First-principles data

crystal; symmetry; case; functional; ΔE_ads of O* (DFT, BEEF-vdW) [eV]; adsorption energy ΔE_ads of OOH calculated with the BEEF-vdW functional [eV]; ΔE_O* − ΔE_OOH* (BEEF-vdW) [eV]
rhombohedral Pd3S8; R-3, #148; (10-11) surface plane; BEEF-vdW, on RPBE's structures; 1.22; 3.90; -2.68